BaGd2NiO5 (Immm) | r2SCAN+U | phonon mean free path at 50% cumulative lattice thermal conductivity at 300 K (BTE, r2SCAN+U) 8.3 nm | four-phonon contribution to the total scattering rate of heat-carrying phonons at 300 K (BTE, r2SCAN+U) 14.0 % | r2SCAN+U lattice thermal conductivity at 300 K for a grain size of 50 nm, normalized to the bulk value 76 %
ordered W0.5Mo0.5O2 (Cmmm) | r2SCAN+U | phonon mean free path at 50% cumulative lattice thermal conductivity at 300 K (BTE, r2SCAN+U) 71.3 nm | four-phonon contribution to the total scattering rate of heat-carrying phonons at 300 K (BTE, r2SCAN+U) 3.3 %
AlNi3LiO5 (C2/m) | r2SCAN+U | phonon mean free path at 50% cumulative lattice thermal conductivity at 300 K (BTE, r2SCAN+U) 51.5 nm | four-phonon contribution to the total scattering rate of heat-carrying phonons at 300 K (BTE, r2SCAN+U) 9.9 %
BaSrMn2O6 (P63/mmc) | r2SCAN+U | phonon mean free path at 50% cumulative lattice thermal conductivity at 300 K (BTE, r2SCAN+U) 9.9 nm | four-phonon contribution to the total scattering rate of heat-carrying phonons at 300 K (BTE, r2SCAN+U) 14.4 %
V2TiO4 (Fd-3m) | r2SCAN+U | phonon mean free path at 50% cumulative lattice thermal conductivity at 300 K (BTE, r2SCAN+U) 89.9 nm | four-phonon contribution to the total scattering rate of heat-carrying phonons at 300 K (BTE, r2SCAN+U) 6.9 % | r2SCAN+U isotope effect P = κ_pure/κ_nat − 1 on the lattice thermal conductivity at 300 K 0.52 %
BaCuPO4F (P212121) | r2SCAN+U | phonon mean free path at 50% cumulative lattice thermal conductivity at 300 K (BTE, r2SCAN+U) 23.9 nm | four-phonon contribution to the total scattering rate of heat-carrying phonons at 300 K (BTE, r2SCAN+U) 9.8 %
CrGaNiO4 (P4122) | r2SCAN+U | phonon mean free path at 50% cumulative lattice thermal conductivity at 300 K (BTE, r2SCAN+U) 296.9 nm | four-phonon contribution to the total scattering rate of heat-carrying phonons at 300 K (BTE, r2SCAN+U) 2.5 %
W4Gd2O15 (P21/c) | r2SCAN+U | phonon mean free path at 50% cumulative lattice thermal conductivity at 300 K (BTE, r2SCAN+U) 17.2 nm | four-phonon contribution to the total scattering rate of heat-carrying phonons at 300 K (BTE, r2SCAN+U) 30.7 %
Cr2TeO6 (P42/mnm) | r2SCAN+U | phonon mean free path at 50% cumulative lattice thermal conductivity at 300 K (BTE, r2SCAN+U) 125.9 nm | four-phonon contribution to the total scattering rate of heat-carrying phonons at 300 K (BTE, r2SCAN+U) 2.6 % | r2SCAN+U isotope effect P = κ_pure/κ_nat − 1 on the lattice thermal conductivity at 300 K 3.89 %
SnCr2SeO8 (Cmmm) | r2SCAN+U | phonon mean free path at 50% cumulative lattice thermal conductivity at 300 K (BTE, r2SCAN+U) 80.2 nm | four-phonon contribution to the total scattering rate of heat-carrying phonons at 300 K (BTE, r2SCAN+U) 5.0 %
sarcopside-type trinickel bis(orthophosphate) | r2SCAN+U | phonon mean free path at 50% cumulative lattice thermal conductivity at 300 K (BTE, r2SCAN+U) 48.5 nm | four-phonon contribution to the total scattering rate of heat-carrying phonons at 300 K (BTE, r2SCAN+U) 3.0 %
CaCoTiP3O12 (R3c) | r2SCAN+U | phonon mean free path at 50% cumulative lattice thermal conductivity at 300 K (BTE, r2SCAN+U) 7.7 nm | four-phonon contribution to the total scattering rate of heat-carrying phonons at 300 K (BTE, r2SCAN+U) 31.4 % | r2SCAN+U lattice thermal conductivity at 300 K for a grain size of 50 nm, normalized to the bulk value 84.8 %
VZrKF7 (Pnna) | r2SCAN+U | phonon mean free path at 50% cumulative lattice thermal conductivity at 300 K (BTE, r2SCAN+U) 0.9 nm | four-phonon contribution to the total scattering rate of heat-carrying phonons at 300 K (BTE, r2SCAN+U) 25.1 %
double perovskite yttrium nickel manganite | r2SCAN+U | phonon mean free path at 50% cumulative lattice thermal conductivity at 300 K (BTE, r2SCAN+U) 51.2 nm | four-phonon contribution to the total scattering rate of heat-carrying phonons at 300 K (BTE, r2SCAN+U) 4.4 %
MoGaO4 (I41md) | r2SCAN+U | phonon mean free path at 50% cumulative lattice thermal conductivity at 300 K (BTE, r2SCAN+U) 40.0 nm | four-phonon contribution to the total scattering rate of heat-carrying phonons at 300 K (BTE, r2SCAN+U) 3.9 %
Mn3Ca2O8 (C2/m) | r2SCAN+U | phonon mean free path at 50% cumulative lattice thermal conductivity at 300 K (BTE, r2SCAN+U) 65.3 nm | four-phonon contribution to the total scattering rate of heat-carrying phonons at 300 K (BTE, r2SCAN+U) 2.6 % | r2SCAN+U isotope effect P = κ_pure/κ_nat − 1 on the lattice thermal conductivity at 300 K 0.79 %